Relaxed structures from a DFT study of S substituting for Sc at the coincidence interface of Al3Sc(111) with N-terminated wurtzite AlN(000-1)

They can include metastable forms and reference structures, such as a clean host or a free molecule. Learned potentials proposed many of the starting structures, and made any amorphous part.

A slab (Al133N52SSc26, net moment 2.3 μB), relaxed in r2SCAN with the first 42 atoms held:
212
Lattice="11.5584 0 0 -5.7792 10.0099 0 0 0 37.7" pbc="T T F"
N 8.093 0.797 13.529
N -0.288 1.554 13.53
Al 9.463 2.091 13.466
N 9.018 3.924 13.533
N 5.02 0.044 13.587
N 2.839 2.342 13.647
N 5.932 3.157 13.574
N 0.586 4.606 13.583
N 3.678 5.422 13.57
N 6.767 6.238 13.65
N -1.651 6.96 13.588
N 1.432 7.695 13.643
N 4.521 8.515 13.576
N -3.883 9.276 13.588
Al 3.24 0.523 14.183
Al 6.345 1.363 14.18
Al 1.031 2.829 14.208
Al 4.173 3.673 14.19
Al 7.252 4.425 14.202
Al -1.172 5.153 14.186
Al 1.919 5.875 14.188
Al 4.947 6.727 14.184
Al -3.413 7.491 14.183
Al -0.34 8.261 14.179
Al 2.761 9.023 14.195
Al 5.872 9.765 14.184
Al -2.12 7.066 16.731
Al -3.563 9.593 16.725
Al -0.656 9.577 16.728
Al 6.552 2.018 16.8
Al 0.74 2.106 16.828
Sc 3.612 2.074 16.824
Al 5.075 4.538 16.765
Al 7.989 4.525 16.83
Al -0.712 4.599 16.801
Al 2.209 4.629 16.763
Sc 6.587 7.032 16.822
Sc 0.801 7.121 16.827
Al 3.72 7.064 16.758
Al 2.271 9.589 16.826
Al 5.16 9.605 16.795
Sc 9.444 2.069 16.915
S 1.386 1.126 5.426
N 2.806 0.714 6.169
N 0.338 0.074 6.26
N 1.04 2.627 6.335
N 1.92 5.905 6.503
N 5.032 6.737 6.49
N -0.322 8.219 6.499
N 6.364 1.341 6.6
N 4.155 3.654 6.554
N 7.236 4.418 6.595
N -1.213 5.14 6.572
N -3.414 7.477 6.573
N 2.765 9.046 6.61
Al 0.516 4.645 6.781
Al 3.774 5.427 6.833
Al 6.781 6.267 6.847
Al -1.646 6.947 6.825
Al 1.438 7.765 6.834
Al 4.453 8.421 6.813
Al -0.544 9.972 6.843
Al 8.096 0.8 6.909
N 9.422 2.103 6.895
Al 5.878 3.095 6.871
Al 9.037 3.919 6.942
Al -3.845 9.18 6.945
Al 2.889 2.461 6.962
Al -0.419 1.616 7.074
N 4.939 0.039 8.743
N 0.637 4.583 8.723
N 4.637 8.561 8.74
N 2.814 2.33 8.828
N 5.924 3.166 8.841
N 3.667 5.463 8.81
N 6.792 6.195 8.818
N -1.639 6.965 8.836
N 1.447 7.678 8.797
N -3.87 9.3 8.822
N -0.284 1.573 8.948
N 8.985 3.933 8.946
N 8.088 0.784 8.999
Al 9.412 2.102 9.011
Al 6.298 1.343 9.187
Al 4.145 3.669 9.222
Al -1.167 5.182 9.173
Al 5.025 6.735 9.198
Al -3.411 7.459 9.209
Al -0.328 8.241 9.202
Al 2.797 8.981 9.157
Al 3.232 0.55 9.324
Al 1.07 2.854 9.331
Al 7.214 4.44 9.319
Al 1.907 5.92 9.273
Al -5.63 9.77 9.333
N 2.788 8.958 11.149
N 3.234 0.55 11.227
N 6.287 1.337 11.157
N 1.069 2.862 11.219
N 4.129 3.643 11.181
N 7.216 4.447 11.23
N -1.147 5.186 11.15
N 1.895 5.922 11.197
N 5.011 6.726 11.169
N -3.426 7.479 11.187
N -0.31 8.27 11.175
N 5.915 9.751 11.216
Al 8.075 0.761 11.445
N 9.471 2.097 11.409
Al 9.02 3.964 11.539
Al -0.257 1.556 11.58
Al 5.905 3.134 11.644
Al 3.687 5.434 11.633
Al -1.635 6.969 11.614
Al 1.448 7.716 11.643
Al 5.022 0.039 11.663
Al 2.841 2.357 11.691
Al 0.584 4.647 11.68
Al 6.777 6.235 11.665
Al 4.542 8.495 11.661
Al -3.866 9.255 11.672
Sc 0.806 0.428 19.222
Al 3.676 0.388 19.168
Sc 6.568 0.368 19.219
Al 9.471 0.385 19.202
Al -0.661 2.932 19.205
Al 2.207 2.934 19.171
Al 5.119 2.895 19.151
Al 7.976 2.897 19.205
Sc -2.148 5.42 19.224
Al 0.766 5.409 19.152
Sc 3.67 5.41 19.224
Al 6.544 5.381 19.173
Al -3.547 7.926 19.171
Al -0.683 7.912 19.168
Al 2.255 7.909 19.17
Al 5.121 7.923 19.151
Al 5.112 1.234 21.549
Sc -2.107 8.745 21.55
Al -0.653 1.239 21.568
Al 2.224 1.243 21.559
Al 8.005 1.233 21.565
Al -2.114 3.749 21.571
Al 3.666 3.746 21.558
Sc 6.548 3.733 21.556
Sc 0.781 3.753 21.551
Al -3.561 6.242 21.564
Al -0.671 6.244 21.554
Al 2.233 6.241 21.556
Al 5.118 6.239 21.565
Al -4.994 8.748 21.561
Al 0.784 8.741 21.551
Sc 3.677 8.74 21.55
Al 0.779 2.074 23.922
Sc 3.668 2.078 23.922
Al 6.563 2.084 23.932
Sc 9.455 2.075 23.938
Al -0.661 4.571 23.936
Al 2.23 4.579 23.923
Al 5.114 4.58 23.924
Al 8.006 4.575 23.93
Al -2.112 7.07 23.916
Sc 0.784 7.077 23.911
Al 3.68 7.069 23.913
Al -3.56 9.579 23.908
Al -0.659 9.585 23.908
Al 2.233 9.583 23.922
Al 5.121 9.58 23.917
Sc 6.564 7.072 23.95
Al 3.661 0.388 26.249
Al -0.674 7.913 26.247
Sc 0.779 0.404 26.271
Sc 6.571 0.421 26.257
Al 9.466 0.421 26.302
Al -0.683 2.9 26.338
Al 2.228 2.903 26.297
Al 5.124 2.936 26.283
Al 8.005 2.926 26.323
Sc -2.104 5.406 26.284
Al 0.789 5.418 26.285
Sc 3.679 5.418 26.294
Al 6.569 5.385 26.333
Al -3.549 7.899 26.317
Al 2.241 7.909 26.257
Al 5.118 7.913 26.304
Al 4.995 1.302 28.474
Al 0.782 8.653 28.467
Sc 0.794 3.744 28.643
Al -0.635 6.267 28.626
Sc 3.635 8.76 28.628
Al 2.215 1.206 28.681
Al 8.179 1.357 28.662
Al 3.67 3.79 28.701
Al -3.586 6.226 28.743
Al 2.262 6.249 28.691
Al -4.978 8.705 28.661
Sc -2.052 8.762 28.659
Al -0.649 1.204 28.831
Sc 6.535 3.681 28.767
Al -2.088 3.774 28.821
Al 5.166 6.257 28.789
Al 6.454 0.386 30.467
Al -2.132 6.927 30.892
Sc 0.784 7.315 30.941
Al 5.276 9.353 30.913
Sc 3.849 2.007 30.956
Al -0.507 4.752 31.013
Al 3.725 7.035 30.974
Al -3.656 9.486 31.004
Al 0.934 1.971 31.05
Al 4.951 4.647 31.056
Al 2.253 4.635 31.15

A slab (Al133N52SSc26, net moment 6.4 μB), relaxed in r2SCAN with the first 42 atoms held:
212
Lattice="11.5584 0 0 -5.7792 10.0099 0 0 0 37.7" pbc="T T F"
N 8.093 0.797 13.529
N -0.288 1.554 13.53
Al 9.463 2.091 13.466
N 9.018 3.924 13.533
N 5.02 0.044 13.587
N 2.839 2.342 13.647
N 5.932 3.157 13.574
N 0.586 4.606 13.583
N 3.678 5.422 13.57
N 6.767 6.238 13.65
N -1.651 6.96 13.588
N 1.432 7.695 13.643
N 4.521 8.515 13.576
N -3.883 9.276 13.588
Al 3.24 0.523 14.183
Al 6.345 1.363 14.18
Al 1.031 2.829 14.208
Al 4.173 3.673 14.19
Al 7.252 4.425 14.202
Al -1.172 5.153 14.186
Al 1.919 5.875 14.188
Al 4.947 6.727 14.184
Al -3.413 7.491 14.183
Al -0.34 8.261 14.179
Al 2.761 9.023 14.195
Al 5.872 9.765 14.184
Al -2.12 7.066 16.731
Al -3.563 9.593 16.725
Al -0.656 9.577 16.728
Al 6.552 2.018 16.8
Al 0.74 2.106 16.828
Sc 3.612 2.074 16.824
Al 5.075 4.538 16.765
Al 7.989 4.525 16.83
Al -0.712 4.599 16.801
Al 2.209 4.629 16.763
Sc 6.587 7.032 16.822
Sc 0.801 7.121 16.827
Al 3.72 7.064 16.758
Al 2.271 9.589 16.826
Al 5.16 9.605 16.795
Sc 9.444 2.069 16.915
N 3.24 0.551 6.542
N 4.124 3.631 6.535
N 1.892 5.927 6.54
N 5.008 6.716 6.501
N -3.433 7.481 6.543
N -0.329 8.248 6.52
N 6.351 1.312 6.554
N 0.997 2.846 6.593
N 7.237 4.399 6.555
N -1.214 5.17 6.566
N 2.786 9.017 6.56
N 5.894 9.795 6.62
Al 5.069 0.016 6.836
N 9.461 2.09 6.815
Al -1.602 6.952 6.843
Al 4.615 8.488 6.846
Al 8.087 0.833 6.874
Al -0.297 1.562 6.86
Al 2.733 2.362 6.864
Al 5.917 3.053 6.858
Al 9.06 3.91 6.875
Al 0.518 4.604 6.85
Al 3.72 5.474 6.853
Al 6.728 6.217 6.852
Al 1.393 7.744 6.859
Al -3.929 9.295 6.879
N 4.981 0.037 8.811
Al 9.452 2.083 8.834
N 2.843 2.328 8.799
N 5.895 3.166 8.798
N 0.59 4.685 8.816
N 3.656 5.402 8.8
N 6.806 6.215 8.794
N -1.682 6.985 8.815
N 1.464 7.715 8.797
N 4.522 8.493 8.817
N -3.842 9.263 8.816
N 8.103 0.757 8.889
N 8.976 3.917 8.889
N -0.309 1.581 8.969
Al 6.318 1.326 9.183
Al 1.042 2.875 9.183
Al -1.202 5.192 9.195
Al 5 6.709 9.204
Al -0.335 8.254 9.206
Al 5.893 9.766 9.17
Al 3.244 0.541 9.296
Al 4.125 3.63 9.288
Al 7.218 4.434 9.29
Al 1.899 5.936 9.292
Al -3.425 7.479 9.296
Al 2.778 8.988 9.296
N 6.309 1.343 11.149
N 3.227 0.55 11.218
N 1.07 2.87 11.161
N 4.128 3.632 11.204
N 7.208 4.443 11.202
N -1.182 5.19 11.159
N 1.904 5.94 11.21
N 5.007 6.704 11.17
N -3.436 7.475 11.219
N -0.318 8.253 11.18
N 2.762 8.982 11.21
N 5.908 9.738 11.15
Al 8.073 0.78 11.544
Al -0.275 1.557 11.456
N 9.447 2.096 11.456
Al 5.014 0.04 11.64
Al 9.009 3.947 11.551
Al 0.578 4.635 11.643
Al -1.644 6.965 11.643
Al 4.556 8.502 11.638
Al 2.808 2.349 11.678
Al 5.908 3.131 11.656
Al 3.682 5.429 11.652
Al 6.768 6.224 11.681
Al 1.435 7.714 11.679
Al -3.892 9.273 11.656
Al 0.766 5.408 19.15
Sc 0.808 0.429 19.222
Al 3.677 0.388 19.17
Sc 6.568 0.368 19.226
Al 9.472 0.385 19.201
Al -0.661 2.932 19.203
Al 2.208 2.932 19.171
Al 5.12 2.894 19.152
Al 7.976 2.897 19.204
Sc -2.146 5.419 19.223
Sc 3.669 5.407 19.224
Al 6.543 5.383 19.172
Al -3.547 7.926 19.171
Al -0.682 7.912 19.169
Al 2.257 7.909 19.169
Al 5.123 7.921 19.151
Sc 0.78 3.753 21.544
Sc 3.679 8.74 21.544
Al -0.654 1.237 21.564
Al 2.228 1.242 21.563
Al 5.116 1.23 21.562
Al 8.002 1.23 21.571
Al -2.116 3.746 21.566
Al 3.667 3.741 21.563
Sc 6.551 3.736 21.558
Al -3.56 6.243 21.557
Al -0.671 6.247 21.555
Al 2.233 6.243 21.556
Al 5.116 6.238 21.557
Al -4.992 8.747 21.556
Sc -2.106 8.745 21.556
Al 0.784 8.742 21.56
Al 0.787 2.066 23.911
Sc 3.676 2.063 23.936
Al 6.559 2.079 23.947
Sc 9.45 2.075 23.929
Al -0.666 4.573 23.919
Al 2.238 4.576 23.908
Al 5.112 4.568 23.927
Al 8.002 4.571 23.931
Al -2.108 7.074 23.928
Sc 0.776 7.078 23.915
Al 3.677 7.072 23.907
Sc 6.567 7.069 23.924
Al -3.543 9.578 23.925
Al -0.664 9.58 23.938
Al 2.223 9.584 23.919
Al 5.124 9.577 23.907
Al 2.234 7.919 26.235
Sc 0.799 0.4 26.261
Sc 6.558 0.413 26.309
Al 9.446 0.428 26.283
Al -0.665 2.884 26.278
Al 2.255 2.882 26.281
Al 5.126 2.909 26.327
Al 7.992 2.908 26.326
Sc -2.108 5.389 26.279
Al 0.791 5.406 26.254
Sc 3.668 5.404 26.289
Al 6.549 5.39 26.292
Al -3.527 7.923 26.314
Al -0.686 7.922 26.305
Al 5.135 7.903 26.253
Al 3.686 0.388 26.362
Sc 0.812 3.714 28.519
Sc 3.674 8.744 28.526
Al -0.633 6.188 28.6
Al 7.928 6.262 28.574
Al 0.849 8.747 28.584
Al -0.641 1.216 28.656
Sc 6.566 3.787 28.736
Al 2.239 6.229 28.659
Al 5.064 6.229 28.674
Al -4.997 8.762 28.651
Al 2.276 1.234 28.795
Al 5.155 1.287 28.792
Al 8.048 1.302 28.771
Al -2.07 3.704 28.817
Al 3.678 3.683 28.802
Sc -2.06 8.685 28.848
Al -2.282 6.193 30.844
S -0.199 9.478 30.807
Al 0.653 1.99 30.923
Sc 0.661 7.091 30.937
Al 2.258 9.533 30.892
Al 2.236 4.659 30.972
Sc 6.51 7.049 30.977
Al 5.074 9.572 30.982
Al -0.396 4.404 31.115
Al 4.915 4.691 31.064
Al 3.585 7.12 31.11
Al -3.835 9.62 31.055

A slab (Al133N52SSc26, net moment 6.4 μB), relaxed in r2SCAN with the first 42 atoms held:
212
Lattice="11.5584 0 0 -5.7792 10.0099 0 0 0 37.7" pbc="T T F"
N 8.093 0.797 13.529
N -0.288 1.554 13.53
Al 9.463 2.091 13.466
N 9.018 3.924 13.533
N 5.02 0.044 13.587
N 2.839 2.342 13.647
N 5.932 3.157 13.574
N 0.586 4.606 13.583
N 3.678 5.422 13.57
N 6.767 6.238 13.65
N -1.651 6.96 13.588
N 1.432 7.695 13.643
N 4.521 8.515 13.576
N -3.883 9.276 13.588
Al 3.24 0.523 14.183
Al 6.345 1.363 14.18
Al 1.031 2.829 14.208
Al 4.173 3.673 14.19
Al 7.252 4.425 14.202
Al -1.172 5.153 14.186
Al 1.919 5.875 14.188
Al 4.947 6.727 14.184
Al -3.413 7.491 14.183
Al -0.34 8.261 14.179
Al 2.761 9.023 14.195
Al 5.872 9.765 14.184
Al -2.12 7.066 16.731
Al -3.563 9.593 16.725
Al -0.656 9.577 16.728
Al 6.552 2.018 16.8
Al 0.74 2.106 16.828
Sc 3.612 2.074 16.824
Al 5.075 4.538 16.765
Al 7.989 4.525 16.83
Al -0.712 4.599 16.801
Al 2.209 4.629 16.763
Sc 6.587 7.032 16.822
Sc 0.801 7.121 16.827
Al 3.72 7.064 16.758
Al 2.271 9.589 16.826
Al 5.16 9.605 16.795
Sc 9.444 2.069 16.915
N 3.24 0.551 6.541
N 4.124 3.631 6.534
N 1.892 5.927 6.54
N 5.008 6.716 6.501
N -3.432 7.481 6.542
N -0.328 8.248 6.519
N 6.351 1.312 6.553
N 0.998 2.846 6.589
N 7.237 4.399 6.554
N -1.213 5.17 6.565
N 2.786 9.017 6.559
N 5.895 9.795 6.614
Al 5.07 0.016 6.835
N 9.461 2.089 6.814
Al 0.519 4.604 6.849
Al -1.601 6.952 6.842
Al 4.616 8.488 6.844
Al 8.087 0.833 6.873
Al -0.296 1.562 6.859
Al 2.733 2.362 6.863
Al 5.918 3.053 6.857
Al 9.06 3.909 6.875
Al 3.721 5.473 6.853
Al 6.728 6.217 6.851
Al 1.394 7.744 6.859
Al -3.929 9.295 6.877
N 4.981 0.037 8.81
Al 9.453 2.083 8.832
N 2.842 2.329 8.798
N 5.895 3.166 8.797
N 0.59 4.684 8.816
N 3.657 5.402 8.799
N 6.806 6.215 8.793
N -1.682 6.985 8.814
N 1.465 7.715 8.797
N 4.523 8.494 8.816
N -3.842 9.263 8.815
N 8.104 0.757 8.888
N 8.976 3.917 8.888
N -0.307 1.581 8.965
Al 6.319 1.326 9.183
Al 1.042 2.874 9.186
Al -1.202 5.192 9.195
Al 5 6.709 9.203
Al -0.334 8.254 9.205
Al 5.893 9.767 9.173
Al 3.244 0.541 9.295
Al 4.126 3.63 9.287
Al 7.218 4.434 9.29
Al 1.899 5.936 9.291
Al -3.424 7.479 9.295
Al 2.779 8.988 9.295
N 6.309 1.343 11.149
N 3.227 0.55 11.217
N 1.07 2.87 11.162
N 4.128 3.632 11.203
N 7.208 4.442 11.202
N -1.181 5.19 11.159
N 1.904 5.939 11.21
N 5.007 6.704 11.169
N -3.436 7.475 11.218
N -0.317 8.253 11.18
N 2.762 8.981 11.209
N 5.909 9.738 11.151
Al 8.073 0.78 11.544
Al -0.273 1.557 11.461
N 9.448 2.096 11.456
Al 5.015 0.04 11.64
Al 9.009 3.947 11.551
Al 0.578 4.636 11.643
Al -1.644 6.965 11.643
Al 4.556 8.501 11.639
Al 2.809 2.349 11.679
Al 5.908 3.13 11.656
Al 3.682 5.429 11.652
Al 6.768 6.224 11.681
Al 1.436 7.714 11.678
Al -3.891 9.273 11.657
Sc 0.805 0.43 19.223
Al 3.675 0.39 19.168
Sc 6.567 0.367 19.221
Al 9.471 0.385 19.204
Al -0.661 2.932 19.205
Al 2.205 2.935 19.17
Al 5.119 2.896 19.151
Al 7.976 2.897 19.206
Sc -2.148 5.42 19.223
Al 0.765 5.409 19.151
Sc 3.669 5.41 19.224
Al 6.542 5.381 19.173
Al -3.548 7.926 19.169
Al -0.684 7.912 19.166
Al 2.254 7.909 19.171
Al 5.121 7.923 19.152
Sc -2.109 8.745 21.543
Al -0.655 1.237 21.569
Al 2.223 1.241 21.56
Al 5.112 1.233 21.552
Al 8.003 1.23 21.569
Al -2.114 3.747 21.568
Al 3.666 3.747 21.558
Sc 6.548 3.734 21.556
Sc 0.782 3.75 21.553
Al -3.562 6.243 21.563
Al -0.671 6.244 21.554
Al 2.233 6.242 21.56
Al 5.114 6.24 21.566
Al -4.995 8.748 21.561
Al 0.784 8.74 21.553
Sc 3.677 8.74 21.551
Al 0.778 2.072 23.932
Sc 3.663 2.079 23.918
Al 6.561 2.078 23.924
Sc 9.455 2.071 23.938
Al -0.658 4.569 23.931
Al 2.228 4.581 23.924
Al 5.112 4.581 23.922
Al 8.001 4.574 23.921
Al -2.107 7.076 23.911
Sc 0.788 7.076 23.921
Al 3.672 7.077 23.924
Sc 6.558 7.076 23.95
Al -3.561 9.58 23.909
Al -0.658 9.583 23.904
Al 2.234 9.579 23.929
Al 5.121 9.582 23.922
Al 3.664 0.385 26.234
Sc 0.776 0.396 26.304
Sc 6.57 0.416 26.254
Al 9.457 0.412 26.32
Al -0.675 2.907 26.336
Al 2.222 2.905 26.313
Al 5.126 2.93 26.267
Al 8.009 2.92 26.312
Sc -2.104 5.412 26.256
Al 0.786 5.417 26.298
Sc 3.665 5.414 26.296
Al 6.564 5.387 26.312
Al -3.547 7.903 26.297
Al -0.65 7.921 26.259
Al 2.217 7.909 26.312
Al 5.098 7.917 26.312
Al 5.018 1.296 28.442
Al 8.166 1.338 28.638
Al -0.667 6.316 28.579
Al 0.793 8.636 28.614
Sc -2.082 8.793 28.612
Al 2.22 1.225 28.676
Al -2.083 3.744 28.73
Sc 6.543 3.697 28.747
Sc 0.782 3.767 28.695
Al 3.672 3.766 28.693
Al -3.535 6.205 28.681
Al 5.096 6.201 28.675
Al -4.992 8.729 28.687
Sc 3.659 8.751 28.684
Al 2.201 6.258 28.753
Al -0.669 1.273 28.902
Al 6.496 0.502 30.476
Sc 3.932 1.872 30.944
Al 1.003 1.903 31.047
Al 0.073 5.607 30.981
Al -2.182 6.921 30.959
Sc 6.544 6.93 31.014
Al 5.267 9.494 30.996
Al 4.979 4.569 31.057
Al 3.637 6.969 31.053
Al -3.606 9.462 31.062
Al 2.36 4.25 31.203
S 1.8 6.213 32.396

A slab (Al133N52SSc26, net moment 6.4 μB), relaxed in r2SCAN with the first 42 atoms held:
212
Lattice="11.5584 0 0 -5.7792 10.0099 0 0 0 37.7" pbc="T T F"
N 8.093 0.797 13.529
N -0.288 1.554 13.53
Al 9.463 2.091 13.466
N 9.018 3.924 13.533
N 5.02 0.044 13.587
N 2.839 2.342 13.647
N 5.932 3.157 13.574
N 0.586 4.606 13.583
N 3.678 5.422 13.57
N 6.767 6.238 13.65
N -1.651 6.96 13.588
N 1.432 7.695 13.643
N 4.521 8.515 13.576
N -3.883 9.276 13.588
Al 3.24 0.523 14.183
Al 6.345 1.363 14.18
Al 1.031 2.829 14.208
Al 4.173 3.673 14.19
Al 7.252 4.425 14.202
Al -1.172 5.153 14.186
Al 1.919 5.875 14.188
Al 4.947 6.727 14.184
Al -3.413 7.491 14.183
Al -0.34 8.261 14.179
Al 2.761 9.023 14.195
Al 5.872 9.765 14.184
Al -2.12 7.066 16.731
Al -3.563 9.593 16.725
Al -0.656 9.577 16.728
Al 6.552 2.018 16.8
Al 0.74 2.106 16.828
Sc 3.612 2.074 16.824
Al 5.075 4.538 16.765
Al 7.989 4.525 16.83
Al -0.712 4.599 16.801
Al 2.209 4.629 16.763
Sc 6.587 7.032 16.822
Sc 0.801 7.121 16.827
Al 3.72 7.064 16.758
Al 2.271 9.589 16.826
Al 5.16 9.605 16.795
Sc 9.444 2.069 16.915
N 3.24 0.551 6.542
N 4.124 3.631 6.534
N 1.892 5.927 6.54
N 5.008 6.716 6.501
N -3.433 7.481 6.542
N -0.328 8.248 6.52
N 6.351 1.312 6.553
N 0.998 2.846 6.591
N 7.237 4.399 6.554
N -1.214 5.17 6.566
N 2.786 9.017 6.56
N 5.895 9.795 6.617
Al 5.07 0.015 6.835
N 9.461 2.09 6.815
Al 0.519 4.604 6.85
Al -1.601 6.952 6.843
Al 4.616 8.488 6.845
Al 8.087 0.833 6.874
Al -0.296 1.562 6.86
Al 2.733 2.362 6.864
Al 5.918 3.053 6.857
Al 9.06 3.909 6.876
Al 3.721 5.473 6.853
Al 6.728 6.217 6.852
Al 1.393 7.745 6.859
Al -3.929 9.295 6.878
N 4.982 0.037 8.81
Al 9.452 2.083 8.834
N 2.843 2.329 8.799
N 5.895 3.166 8.798
N 0.59 4.684 8.816
N 3.657 5.402 8.8
N 6.806 6.215 8.793
N -1.682 6.985 8.815
N 1.465 7.715 8.797
N 4.523 8.494 8.816
N -3.842 9.263 8.815
N 8.104 0.757 8.889
N 8.976 3.917 8.889
N -0.308 1.581 8.967
Al 6.318 1.326 9.183
Al 1.042 2.874 9.185
Al -1.202 5.192 9.195
Al 5 6.709 9.203
Al -0.334 8.254 9.205
Al 5.893 9.766 9.171
Al 3.244 0.541 9.296
Al 4.125 3.629 9.288
Al 7.218 4.434 9.29
Al 1.899 5.936 9.292
Al -3.424 7.479 9.296
Al 2.779 8.988 9.296
N 6.309 1.343 11.149
N 3.227 0.55 11.218
N 1.07 2.87 11.162
N 4.128 3.632 11.204
N 7.208 4.443 11.202
N -1.182 5.19 11.159
N 1.904 5.94 11.21
N 5.007 6.704 11.169
N -3.436 7.475 11.219
N -0.317 8.253 11.18
N 2.762 8.981 11.21
N 5.908 9.738 11.151
Al 8.073 0.78 11.544
Al -0.274 1.557 11.458
N 9.448 2.096 11.456
Al 5.014 0.04 11.64
Al 9.009 3.947 11.551
Al 0.578 4.636 11.643
Al -1.644 6.965 11.643
Al 4.556 8.501 11.639
Al 2.809 2.349 11.678
Al 5.908 3.13 11.657
Al 3.682 5.429 11.652
Al 6.768 6.224 11.681
Al 1.436 7.714 11.678
Al -3.891 9.273 11.656
Al 5.123 7.922 19.149
Sc 0.807 0.429 19.223
Al 3.677 0.388 19.17
Sc 6.567 0.369 19.224
Al 9.471 0.384 19.2
Al -0.661 2.932 19.203
Al 2.208 2.933 19.172
Al 5.121 2.896 19.153
Al 7.976 2.897 19.204
Sc -2.146 5.42 19.221
Al 0.767 5.407 19.15
Sc 3.669 5.408 19.225
Al 6.543 5.384 19.175
Al -3.547 7.927 19.168
Al -0.682 7.913 19.167
Al 2.256 7.909 19.168
Sc 0.781 3.754 21.547
Sc 3.679 8.737 21.542
Al -0.653 1.238 21.566
Al 2.229 1.243 21.566
Al 5.114 1.232 21.561
Al 8.003 1.231 21.57
Al -2.116 3.746 21.565
Al 3.668 3.743 21.566
Sc 6.549 3.735 21.559
Al -3.56 6.242 21.558
Al -0.67 6.247 21.551
Al 2.234 6.243 21.556
Al 5.116 6.236 21.563
Al -4.992 8.747 21.554
Sc -2.107 8.743 21.551
Al 0.785 8.743 21.555
Al 0.789 2.071 23.91
Sc 3.682 2.074 23.945
Al 6.561 2.088 23.949
Sc 9.447 2.081 23.931
Al -0.662 4.579 23.919
Al 2.241 4.581 23.914
Al 5.117 4.57 23.939
Al 8.004 4.574 23.929
Al -2.109 7.08 23.922
Sc 0.779 7.08 23.909
Al 3.679 7.072 23.915
Sc 6.57 7.068 23.929
Al -3.546 9.582 23.918
Al -0.658 9.587 23.919
Al 2.226 9.584 23.911
Al 5.128 9.581 23.903
Al 9.467 0.4 26.232
Sc 0.802 0.403 26.268
Al 3.681 0.386 26.304
Sc 6.568 0.42 26.285
Al -0.661 2.906 26.282
Al 2.251 2.902 26.288
Al 7.993 2.926 26.337
Sc -2.099 5.416 26.272
Al 0.796 5.427 26.252
Sc 3.67 5.41 26.3
Al 6.556 5.374 26.32
Al -3.553 7.908 26.297
Al -0.664 7.932 26.283
Al 2.206 7.921 26.26
Al 5.133 7.902 26.256
Al 5.125 2.899 26.384
Sc 0.814 3.768 28.534
Sc 3.684 8.764 28.52
Al 8.126 1.27 28.645
Al -3.585 6.229 28.64
Al -0.632 6.255 28.618
Al -5.015 8.77 28.641
Al 0.781 8.791 28.638
Al -0.641 1.258 28.665
Al -2.038 3.747 28.722
Al 5.092 6.237 28.68
Al 2.248 6.271 28.681
Sc -2.12 8.712 28.691
Al 5.116 1.198 28.832
Al 2.293 1.276 28.79
Al 3.676 3.723 28.824
Sc 6.593 3.746 28.822
S 6.756 1.77 30.553
Al 0.655 2.059 30.918
Al -2.195 6.644 30.889
Al 2.162 9.621 30.884
Al -0.459 4.57 31.019
Al 2.211 4.692 31.018
Sc 6.504 7.081 30.995
Sc 0.699 7.18 30.992
Al -3.816 9.645 30.982
Al 5.051 9.639 30.969
Al 4.888 4.759 31.078
Al 3.613 7.147 31.068
